Computed values

Crystal  Space group  Case  Method  Work function [eV]
tetragonal BaAl2Ge2 (101)  I4/mmm  16.1 Å film  DFT-PBEsol  4.05
ScAlGe  -  film with its surfaces parallel to the (100) planes, about 8 Å thick (on the ordered crystal's own axes), with In for the outermost Al  DFT (LDA)  3.54